Computed values

DFT (r2SCAN) gives an O atom (bonded to 1 In, 1 Ga and 1 Zn; 3.09 Å from the defect) at an O vacancy (charge +2; the missing O was bonded to 1 In and 2 Zn; nearest metals In at 2.3 Å, Zn at 2.5 Å, Zn at 2.8 Å, Ga at 3.2 Å and Ga at 3.4 Å) in amorphous InGaZnO4 with a low mass density of 4.75 g cm⁻³ (remark: not checked against measurements; a learned potential made the glass; without the cell's charged background, about 0.2 eV higher per unit of positive charge; with the core hole its sign may differ) an initial-state contribution to the O 1s binding energy shift from the average over O atoms in the defect-free film of 0.31 eV and an initial-state contribution to the O 1s binding energy shift, referenced to the same atom with no defect present of 0.41 eV.